Compound & Symmetry & Functional & Result \\
\hline
Lu$_3$Co & Pnma & DFT (r2SCAN) & maximum local spin magnetic moment μ$_{spin}$ within a sphere 0.38 Bohr magnetons \\
CsBa$_2$PuO$_6$ & P2$_1$/c & hybrid DFT (HSE06) & computed E$_g$ 3.23 eV \\